Crystal & Symmetry & Method & Result & measured \\
\hline
dicalcium plumbide & Pnma & r2SCAN meta-GGA & density 4.88 g/cm³; energy above competing phases -88 meV/atom; cohesive energy 3.05 eV/atom & - \\
Na$_3$LuF$_6$ & P$\bar{1}$ & r2SCAN meta-GGA & density 4.75 g/cm³; energy above competing phases 26 meV/atom; cohesive energy 4.81 eV/atom & - \\
LaSbO$_2$I$_2$ & Cm & r2SCAN+rVV10 & density 5.79 g/cm³; energy above competing phases 14 meV/atom; cohesive energy 4.63 eV/atom & - \\
BeAlF$_5$ & Cc & r2SCAN+rVV10 & density 2.96 g/cm³; energy above competing phases 11 meV/atom; cohesive energy 5.46 eV/atom & - \\
NaZnNi$_3$O$_5$ & P$\bar{1}$ & r2SCAN meta-GGA & density 5.98 g/cm³; energy above competing phases 59 meV/atom; cohesive energy 4.37 eV/atom & - \\
KVOBr$_2$ & P4/mmm & r2SCAN+rVV10 & density 4.12 g/cm³; energy above competing phases 204 meV/atom; cohesive energy 4.14 eV/atom; states at Fermi level 0.32 per eV per atom & - \\
Ti$_3$Tc$_2$C$_4$ & R$\bar{3}$m & r2SCAN meta-GGA & density 6.71 g/cm³; cohesive energy 6.93 eV/atom; states at Fermi level 0.294 per eV per atom & - \\
Cs4Na3Ac7O14 & R3m & r2SCAN meta-GGA & density 6.98 g/cm³; energy above competing phases 34 meV/atom; cohesive energy 5.24 eV/atom & - \\
AcCoPb$_2$ & Cmcm & GGA-PBEsol & density 11.30 g/cm³; states at Fermi level 0.68 per eV per atom & - \\
La$_2$ZnSnO$_6$ & P2$_1$/c & r2SCAN meta-GGA & density 7.05 g/cm³; energy above competing phases 19 meV/atom; cohesive energy 5.74 eV/atom & - \\
KNa$_2$BN$_2$ & I4/mmm & r2SCAN+rVV10 & density 2.29 g/cm³; energy above competing phases -37 meV/atom; cohesive energy 3.86 eV/atom & - \\
cubic caesium perchlorate & - & r2SCAN meta-GGA & density 3.14 g/cm³; energy above competing phases 32 meV/atom; cohesive energy 2.96 eV/atom & CsClO4 (orthorhombic, Pnma): density 3.327 g/cm³ (277 K) \\
KAsH$_2$ & Cm & r2SCAN+rVV10 & density 2.32 g/cm³; energy above competing phases 5 meV/atom; cohesive energy 2.46 eV/atom & - \\
Cs2Na3(CN2)2(N3) & Fmmm & r2SCAN meta-GGA & density 3.35 g/cm³; energy above competing phases 56 meV/atom; cohesive energy 4.22 eV/atom & - \\
spinel cadmium orthosilicate & - & r2SCAN meta-GGA & density 6.41 g/cm³; energy above competing phases 121 meV/atom; cohesive energy 4.53 eV/atom & - \\
K2Li2(SeO3)(SeO4) & P1 & r2SCAN meta-GGA & density 2.88 g/cm³; energy above competing phases 45 meV/atom; cohesive energy 3.86 eV/atom & - \\